First-principles data

r2SCAN+rVV10 predicts that hexagonal Ta3BaSe6 in P-62m has a ΔEf of -1.25 eV per atom.

r2SCAN predicts that monoclinic Cr7Rb3O12 in C2/m has a ΔEf of -2.24 eV per atom.

r2SCAN+U predicts that Nd8Ni4O17 in I41/amd has a ΔEf of -2.88 eV per atom.

r2SCAN predicts that tetragonal MoPdCu2Te4 in P-42m has a ΔEf of -0.24 eV per atom.

PBEsol gives rhombohedral Ti5CN3 in R3 a ΔEf of -1.57 eV per atom.

HSE06 predicts that monoclinic Lu2TeSI2 in P2_1/m has a ΔEf of -1.76 eV per atom.

r2SCAN gives orthorhombic Ga2MgGeN4 in Pmn2_1 a ΔEf of -0.69 eV per atom.

r2SCAN predicts that monoclinic Nb3Ag2O7F3 in P2_1 has a ΔEf of -2.46 eV per atom.